At the r²SCAN level, Al1 Co6 Ti1 [#225] shows a B_0 of 181 GPa.